DFT results

compound, symmetry, theory, theoretical largest gap near E_F [eV], theoretical energy of the lowest unoccupied state relative to the highest occupied state [eV]
monoclinic Cd4Hg3Te7, "C2, monoclinic", r²SCAN0, 1.505, 1.505